{"formula": "Cd2SiO4", "sg": "Fddd", "case": "(001) surface, 14.8 Å film", "xc": "MS-B86bl", "ionization energy [eV]": 6.56}
{"formula": "MgCN2", "sg": "No. 166", "case": "(11-20) surface, d_slab = 9.8 Å", "xc": "MGGAC", "ionization energy [eV]": 5.85}
{"formula": "In2Ga3P4As", "sg": "Cm", "case": "(010) surface, 8.0 Å film", "xc": "DFT-LDA", "ionization energy [eV]": 5.39}
{"formula": "MgAg2SiTe4", "sg": "No. 121", "case": "(1 0 0) surface, d_slab = 9.4 Å", "xc": "TASK", "remark": "doubtful: the cells may differ in a second way, such as a distortion that only some of them made, so their differences needn't come from the stated change", "ionization energy [eV]": 5.30}
{"formula": "Sc2O2ClBr", "case": "Te substituting for Br in a sheet, 1 in 4", "xc": "MS-PBEl", "remark": "doubtful", "ionization energy [eV]": 6.32}
{"formula": "Zr2TiS6", "case": "neutral vacant zirconium site in a sheet, 27-atom host supercell", "xc": "MGGAC", "remark": "doubtful", "ionization energy [eV]": 7.10}
{"formula": "ZrSeTe", "case": "ultrathin sheet", "xc": "HSE", "remark": "doubtful", "ionization energy [eV]": 5.17}
{"formula": "ZrTi2Sn2Se10", "case": "ultrathin sheet", "xc": "GGA-PBEsol", "ionization energy [eV]": 5.46}
{"formula": "ScInZnSe3", "sg": "P21/m", "case": "(100) surface, 14.6 Å film", "xc": "WC", "ionization energy [eV]": 4.96}
{"formula": "SrRuAlO6", "sg": "P312", "case": "(11-20) surface, 10.0 Å film", "xc": "r²SCAN", "remark": "doubtful", "ionization energy [eV]": 6.25}
{"formula": "BaAgSbSe3", "sg": "No. 11", "case": "(0 1 0) surface, d_slab = 10.6 Å", "xc": "GGA-PBEsol", "ionization energy [eV]": 4.41}
{"formula": "YbTaO4", "sg": "No. 13", "case": "(0 1 0) surface, d_slab = 5.3 Å", "xc": "r²SCAN", "remark": "4f levels left out", "ionization energy [eV]": 8.14}